DFT results

Q: What does r²SCAN+rVV10 give for AlGaSb2 (space group #122) (at 300 K)?
A: The frequency below which heat is carried (50%) is 33 cm-1 and the frequency below which heat is carried (90%) is 73 cm-1.